Calculated properties

monoclinic InGaZnO₄ in P2/m, Hg substitutional on Ga, Ga/Zn row ordering, q = -1 / DFT (r2SCAN) / ⟨q_Bader⟩ over 3 Zn atoms at 3.4 Å from the defect centre 1.32 e / ⟨q_Bader⟩ over 2 Ga atoms at 3.4 Å from the defect centre 1.91 e / Bader effective charge of an individual In atom at a distance of 3.7 Å from the defect center 1.94 e / ⟨q_Bader⟩ over 3 O atoms at 4.1 Å from the defect centre -1.31 e
B4 ZnO, pair made of a Mg substitutional on Zn and a Zn vacancy defect, in the q = -2 charge state / DFT (r2SCAN) / ⟨q_Bader⟩ over 2 Zn atoms at 3.9 Å from the defect centre 1.27 e / Bader effective charge of an individual Zn atom at a distance of 4.5 Å from the defect center 1.27 e / Bader effective charge of an individual Zn atom at a distance of 4.6 Å from the defect center 1.27 e